Crystal, Symmetry, System, observed, Theory, Result
orthorhombic hafnium selenide (Hf2Se), Pnnm, -, -, r2SCAN+rVV10, cell volume per atom 19.3 Å^3/atom
spinel ZnCo2O4, -, -, -, r2SCAN+rVV10, enthalpy of formation -1.55 eV atom⁻¹
moissanite-6H (SiC), -, (21-30)-oriented surface, SiC (phase not stated): mean surface energy 2.8 J/m² (ceramic), r2SCAN, γ_surf 3.30 J/m^2
CaSn(AsO4)2, C2/m, -, -, HSE06, computed E_g^dir 4.40 eV; computed band gap in the presence of spin-orbit coupling 4.30 eV
orthorhombic calcium magnesium oxide (Ca3MgO4), Cmmm, -, -, r2SCAN0, net magnetic moment μ 0.00 μB per atom
orthorhombic copper vanadium oxide (CuVO4), Imma, -, -, r2SCAN+U+rVV10, shear modulus 49 GPa; modulus of elasticity 127 GPa
NaCl-type TmN, -, -, -, r2SCAN, K_0 188 GPa
cubic lanthanum aluminum oxide (La3AlO), Pm-3m, -, -, r2SCAN+rVV10, r2SCAN full-QHA average linear CTE at room temperature 9.9 10⁻⁶/K; percentage of the positive CTE contribution offset by negative-Grüneisen modes at room temperature (r2SCAN+vdW) 0.00 %
rhombohedral Er2CS, R-3m, -, -, r2SCAN+rVV10, density 8.72 g cm⁻³; D(E_F) 0.018 per eV per atom
monoclinic Cu2CdGeTeS3, Cm, "temperature: 600, carriers: holes, doping: 19", -, strained cells' stresses (r2SCAN+rVV10), longitudinal modulus C_L as entered in AMSET 107 GPa
rhombohedral iron cobalt gallium silicide (Fe4Co8GaSi3), R-3m, -, -, r2SCAN, K_0 228 GPa
monoclinic W2SbAs3O12, Pm, -, -, r2SCAN, density 6.11 g cm⁻³; energy above the lowest-energy combination of other phases 29 meV per atom; atomization energy per atom 5.13 eV atom⁻¹